Relaxed structures from a DFT study of H2 adsorbed on Al/Co-terminated CoAl(110) precovered with 6.6 H per nm²

They can include metastable forms and reference structures, such as a clean host or a free molecule. Learned potentials proposed many of the starting structures, and made any amorphous part.

A slab (Al32Co32H8), relaxed in rev-vdW-DF2 with the first 32 atoms held:
72
Lattice="9.8332 0 0 -3.2777 9.2708 0 0 0 22.5" pbc="T T F"
Al 0 0 6
Co 2.458 0 6
Al 4.917 0 6
Co 7.375 0 6
Co -0.819 2.318 6
Al 1.639 2.318 6
Co 4.097 2.318 6
Al 6.555 2.318 6
Al -1.639 4.635 6
Co 0.819 4.635 6
Al 3.278 4.635 6
Co 5.736 4.635 6
Co -2.458 6.953 6
Al 0 6.953 6
Co 2.458 6.953 6
Al 4.917 6.953 6
Co 0.819 1.159 8.007
Al 3.278 1.159 8.007
Co 5.736 1.159 8.007
Al 8.194 1.159 8.007
Al 0 3.477 8.007
Co 2.458 3.477 8.007
Al 4.917 3.477 8.007
Co 7.375 3.477 8.007
Co -0.819 5.794 8.007
Al 1.639 5.794 8.007
Co 4.097 5.794 8.007
Al 6.555 5.794 8.007
Al -1.639 8.112 8.007
Co 0.819 8.112 8.007
Al 3.278 8.112 8.007
Co 5.736 8.112 8.007
Co 2.458 0.01 10.005
Al 4.926 0.012 9.99
Al 1.629 2.322 10.008
Co 4.087 2.324 10.007
Al 6.546 2.306 9.99
Co 9.014 2.308 10.005
Co 0.8 4.649 10.032
Al 3.271 4.642 10.009
Co 5.727 4.633 10.005
Al 8.184 4.62 10.026
Co -2.439 6.94 10.032
Al 4.923 6.947 10.009
Al 0.01 6.968 10.026
Co 2.467 6.956 10.005
Al -3.268 9.266 10.008
Co 4.107 9.265 10.007
Co 0.819 1.159 12.018
Co 5.736 1.159 12.008
Co 7.3 3.378 11.951
Co 2.451 3.48 11.994
Co -0.819 5.794 12.048
Co 4.097 5.794 12.019
Co 5.743 8.108 11.994
Co 0.894 8.211 11.951
Al 8.199 1.137 12.08
Al 3.273 1.181 12.08
Al -0.059 3.477 12.072
Al 4.894 3.471 12.083
Al 6.575 5.739 12.073
Al 1.619 5.849 12.073
Al -1.58 8.111 12.072
Al 3.3 8.117 12.083
H 4.818 0.118 12.99
H 6.654 2.199 12.99
H 1.455 2.465 12.962
H 3.077 4.756 12.962
H 5.117 6.832 12.962
H -3.094 9.124 12.962
H -0.03 5.228 13.228
H -1.609 6.361 13.228

A slab (Al32Co32H8), relaxed in rev-vdW-DF2 with the first 32 atoms held:
72
Lattice="9.8332 0 0 -3.2777 9.2708 0 0 0 22.5" pbc="T T F"
Al 0 0 6
Co 2.458 0 6
Al 4.917 0 6
Co 7.375 0 6
Co -0.819 2.318 6
Al 1.639 2.318 6
Co 4.097 2.318 6
Al 6.555 2.318 6
Al -1.639 4.635 6
Co 0.819 4.635 6
Al 3.278 4.635 6
Co 5.736 4.635 6
Co -2.458 6.953 6
Al 0 6.953 6
Co 2.458 6.953 6
Al 4.917 6.953 6
Co 0.819 1.159 8.007
Al 3.278 1.159 8.007
Co 5.736 1.159 8.007
Al 8.194 1.159 8.007
Al 0 3.477 8.007
Co 2.458 3.477 8.007
Al 4.917 3.477 8.007
Co 7.375 3.477 8.007
Co -0.819 5.794 8.007
Al 1.639 5.794 8.007
Co 4.097 5.794 8.007
Al 6.555 5.794 8.007
Al -1.639 8.112 8.007
Co 0.819 8.112 8.007
Al 3.278 8.112 8.007
Co 5.736 8.112 8.007
Al 0 0 10.045
Co 2.46 0.007 10.01
Al 4.916 0 10.008
Co -0.82 2.318 10.01
Al 1.636 2.333 9.995
Co 4.097 2.318 10.009
Al 6.559 2.303 9.995
Al -1.639 4.636 10.045
Co 0.821 4.643 10.01
Al 3.278 4.635 10.008
Co 5.735 4.628 10.01
Al 4.92 6.938 9.994
Co -2.458 6.953 10.01
Al -0.003 6.968 9.994
Co 2.458 6.953 10.009
Co 4.096 9.264 10.009
Co 5.752 1.155 12.007
Co 0.87 1.272 11.974
Co 7.324 3.364 11.974
Co 2.442 3.481 12.008
Co 4.114 5.79 12.006
Co -0.768 5.907 11.974
Co 5.685 7.999 11.974
Co 0.802 8.116 12.006
Al 8.258 1.093 12.12
Al 3.292 1.162 12.071
Al -0.064 3.542 12.12
Al 4.902 3.474 12.071
Al 6.619 5.729 12.12
Al 1.653 5.798 12.069
Al 3.264 8.109 12.069
Al -1.703 8.177 12.12
H 1.808 2.249 13.005
H 6.387 2.385 13.005
H 3.261 4.649 12.957
H 0.175 6.882 13.004
H 4.741 7.025 13.004
H 1.656 9.257 12.955
H 2.37 7.6 15.629
H 3.037 7.257 15.67

A slab (Al32Co32H8), relaxed in rev-vdW-DF2 with the first 32 atoms held:
72
Lattice="9.8332 0 0 -3.2777 9.2708 0 0 0 22.5" pbc="T T F"
Al 0 0 6
Co 2.458 0 6
Al 4.917 0 6
Co 7.375 0 6
Co -0.819 2.318 6
Al 1.639 2.318 6
Co 4.097 2.318 6
Al 6.555 2.318 6
Al -1.639 4.635 6
Co 0.819 4.635 6
Al 3.278 4.635 6
Co 5.736 4.635 6
Co -2.458 6.953 6
Al 0 6.953 6
Co 2.458 6.953 6
Al 4.917 6.953 6
Co 0.819 1.159 8.007
Al 3.278 1.159 8.007
Co 5.736 1.159 8.007
Al 8.194 1.159 8.007
Al 0 3.477 8.007
Co 2.458 3.477 8.007
Al 4.917 3.477 8.007
Co 7.375 3.477 8.007
Co -0.819 5.794 8.007
Al 1.639 5.794 8.007
Co 4.097 5.794 8.007
Al 6.555 5.794 8.007
Al -1.639 8.112 8.007
Co 0.819 8.112 8.007
Al 3.278 8.112 8.007
Co 5.736 8.112 8.007
Al 0 0 10.045
Co 2.46 0.007 10.01
Al 4.916 0 10.008
Co -0.819 2.318 10.01
Al 1.636 2.333 9.995
Co 4.097 2.318 10.009
Al 6.559 2.303 9.995
Al -1.639 4.636 10.045
Co 0.821 4.643 10.01
Al 3.278 4.635 10.008
Co 5.735 4.628 10.01
Al 4.92 6.938 9.994
Co -2.458 6.953 10.01
Al -0.003 6.968 9.994
Co 2.458 6.953 10.009
Co 4.096 9.264 10.009
Co 5.752 1.155 12.007
Co 0.87 1.272 11.975
Co 7.324 3.364 11.974
Co 2.442 3.48 12.008
Co 4.114 5.79 12.006
Co -0.768 5.907 11.974
Co 5.685 7.999 11.974
Co 0.803 8.116 12.006
Al 8.258 1.093 12.12
Al 3.292 1.162 12.071
Al -0.064 3.542 12.12
Al 4.902 3.473 12.072
Al 6.62 5.729 12.12
Al 1.653 5.797 12.069
Al 3.264 8.109 12.069
Al -1.703 8.177 12.12
H 1.808 2.249 13.005
H 6.387 2.385 13.005
H 3.251 4.656 12.957
H 0.176 6.881 13.005
H 4.742 7.025 13.004
H 1.666 9.25 12.956
H 2.382 7.662 15.601
H 3.047 7.326 15.701

A slab (Al32Co32H8), relaxed in rev-vdW-DF2 with the first 32 atoms held:
72
Lattice="9.8332 0 0 -3.2777 9.2708 0 0 0 22.5" pbc="T T F"
Al 0 0 6
Co 2.458 0 6
Al 4.917 0 6
Co 7.375 0 6
Co -0.819 2.318 6
Al 1.639 2.318 6
Co 4.097 2.318 6
Al 6.555 2.318 6
Al -1.639 4.635 6
Co 0.819 4.635 6
Al 3.278 4.635 6
Co 5.736 4.635 6
Co -2.458 6.953 6
Al 0 6.953 6
Co 2.458 6.953 6
Al 4.917 6.953 6
Co 0.819 1.159 8.007
Al 3.278 1.159 8.007
Co 5.736 1.159 8.007
Al 8.194 1.159 8.007
Al 0 3.477 8.007
Co 2.458 3.477 8.007
Al 4.917 3.477 8.007
Co 7.375 3.477 8.007
Co -0.819 5.794 8.007
Al 1.639 5.794 8.007
Co 4.097 5.794 8.007
Al 6.555 5.794 8.007
Al -1.639 8.112 8.007
Co 0.819 8.112 8.007
Al 3.278 8.112 8.007
Co 5.736 8.112 8.007
Al 0 0 10.045
Co 2.46 0.007 10.01
Al 4.916 0 10.008
Co -0.82 2.318 10.01
Al 1.636 2.333 9.995
Co 4.097 2.318 10.009
Al 6.559 2.303 9.995
Al -1.639 4.636 10.045
Co 0.821 4.643 10.01
Al 3.278 4.635 10.008
Co 5.735 4.628 10.01
Al 4.92 6.938 9.994
Co -2.458 6.953 10.01
Al -0.003 6.968 9.994
Co 2.458 6.953 10.009
Co 4.096 9.264 10.009
Co 5.752 1.155 12.007
Co 0.87 1.272 11.974
Co 7.324 3.363 11.974
Co 2.442 3.481 12.008
Co 4.114 5.79 12.006
Co -0.768 5.907 11.974
Co 5.685 7.999 11.974
Co 0.802 8.116 12.006
Al 8.258 1.093 12.12
Al 3.292 1.162 12.071
Al -0.064 3.542 12.12
Al 4.902 3.473 12.071
Al 6.619 5.729 12.12
Al 1.653 5.797 12.069
Al 3.264 8.109 12.069
Al -1.703 8.178 12.12
H 1.807 2.25 13.005
H 6.386 2.385 13.005
H 3.264 4.647 12.957
H 0.176 6.882 13.005
H 4.74 7.027 13.004
H 1.673 9.245 12.955
H 2.451 7.845 15.615
H 3.104 7.478 15.681

A slab (Al32Co32H6), relaxed in rev-vdW-DF2 with the first 32 atoms held:
70
Lattice="9.8332 0 0 -3.2777 9.2708 0 0 0 22.5" pbc="T T F"
Al 0 0 6
Co 2.458 0 6
Al 4.917 0 6
Co 7.375 0 6
Co -0.819 2.318 6
Al 1.639 2.318 6
Co 4.097 2.318 6
Al 6.555 2.318 6
Al -1.639 4.635 6
Co 0.819 4.635 6
Al 3.278 4.635 6
Co 5.736 4.635 6
Co -2.458 6.953 6
Al 0 6.953 6
Co 2.458 6.953 6
Al 4.917 6.953 6
Co 0.819 1.159 8.007
Al 3.278 1.159 8.007
Co 5.736 1.159 8.007
Al 8.194 1.159 8.007
Al 0 3.477 8.007
Co 2.458 3.477 8.007
Al 4.917 3.477 8.007
Co 7.375 3.477 8.007
Co -0.819 5.794 8.007
Al 1.639 5.794 8.007
Co 4.097 5.794 8.007
Al 6.555 5.794 8.007
Al -1.639 8.112 8.007
Co 0.819 8.112 8.007
Al 3.278 8.112 8.007
Co 5.736 8.112 8.007
Al 0 0 10.045
Co 2.46 0.007 10.01
Al 4.916 0 10.008
Co -0.819 2.318 10.01
Al 1.636 2.333 9.995
Co 4.097 2.318 10.009
Al 6.559 2.303 9.995
Al -1.639 4.636 10.045
Co 0.821 4.643 10.01
Al 3.278 4.635 10.008
Co 5.735 4.628 10.01
Al 4.92 6.938 9.994
Co -2.458 6.953 10.01
Al -0.003 6.968 9.994
Co 2.458 6.953 10.009
Co 4.096 9.264 10.009
Co 5.752 1.155 12.007
Co 0.87 1.272 11.975
Co 7.324 3.364 11.974
Co 2.442 3.48 12.008
Co 4.114 5.79 12.006
Co -0.768 5.907 11.974
Co 5.685 7.999 11.974
Co 0.803 8.116 12.006
Al 8.258 1.093 12.12
Al 3.292 1.162 12.071
Al -0.064 3.542 12.12
Al 4.902 3.473 12.072
Al 6.62 5.729 12.12
Al 1.653 5.797 12.069
Al 3.264 8.109 12.069
Al -1.703 8.177 12.12
H 1.808 2.249 13.005
H 6.387 2.385 13.005
H 3.251 4.656 12.957
H 0.176 6.881 13.005
H 4.742 7.025 13.004
H 1.666 9.25 12.956
